DFT results

According to transition-state theory on optB88-vdW//r2SCAN+rVV10, the reaction WOCl4 → WOCl4* (between the inhibitors) at a full inhibitor layer of butanethiol (bound by BuSH → C4H9S* + ½ H2; 6.1 per nm²), less one molecule per cell, on bare W(110) (1.48 nm² cell, gas at 10 Pa) (remark: not checked against measurements; a lower path may exist; from a constrained structure, not a true saddle; its electronic state is in doubt; the adsorbed precursor is ionized, so this holds only at about one per cell; the inhibitors move aside, over an unknown barrier; the reference layer relaxed to a lower form; the top may be a constrained point on the way into the layer; with estimated vibrations) has a log10 of the net turnover frequency in s⁻¹ at 250 °C, neglecting competing reactions of 4.1, a log10 of the net turnover frequency in s⁻¹ at 400 °C, neglecting competing reactions of 3.4 and a log10 of the net turnover frequency in s⁻¹ at 550 °C, neglecting competing reactions of 0.5. At the transition-state theory on HSE06-D3(BJ)//r2SCAN+rVV10 level, the reaction [C6H6N]* + LaCp3 → C5H5* + [C6H6N]La(C5H5)2 (LaCp3 = tris(cyclopentadienyl)lanthanum) at a full inhibitor layer of aniline (bound by aniline + OH* → C6H6N* + H2O; 4.2 per nm²) on OH-terminated amorphous HfO2 (6.7 OH nm⁻²) (1.19 nm² cell, gas at 10 Pa) (remark: not checked against measurements; from a constrained structure, not a true saddle; one patch of a glass that a learned potential made; the constraint may raise the top; with estimated vibrations) shows a log10 of the net turnover frequency in s⁻¹ at 150 °C, neglecting competing reactions of -19.9, a log10 of the net turnover frequency in s⁻¹ at 250 °C, neglecting competing reactions of -16.5 and a log10 of the net turnover frequency in s⁻¹ at 350 °C, neglecting competing reactions of -14.1. According to transition-state theory on rev-vdW-DF2//r2SCAN+rVV10, the reaction Mo(PhEt)(PhEt·H)* + H2 → MoH(PhEt)* + PhEt·H2 on a-SiO2 (4.1 OH/nm²) bearing O-Mo(PhEt)(PhEt·H)* formed by O-H* + Mo(PhEt)2 → O-Mo(PhEt)(PhEt·H)* (1.45 nm² cell, gas at 10 Pa) (remark: not checked against measurements; a lower path may exist; one patch of a glass that a learned potential made; the precursor's own reaction is doubtful; the slab has a lower form) has a log10 of the net turnover frequency in s⁻¹ at 150 °C, neglecting competing reactions of -13.1. At the transition-state theory on rev-vdW-DF2//r2SCAN+rVV10 level, the reaction MoO2Cl2 → MoO2Cl* + Cl* at a full inhibitor layer of butanal (bound by butanal → C4H7O* + ½ H2; 3.8 per nm²) on clean Ru(0001) (1.57 nm² cell, gas at 10 Pa) (remark: not checked against measurements; from a constrained structure, not a true saddle; no saddle was found; the product can fall back, so it assumes a further step that takes 1 s; with estimated vibrations) shows a log10 of the net turnover frequency in s⁻¹ at 250 °C, neglecting competing reactions of -3.0, a log10 of the net turnover frequency in s⁻¹ at 400 °C, neglecting competing reactions of -5.4 and a log10 of the net turnover frequency in s⁻¹ at 550 °C, neglecting competing reactions of -6.8.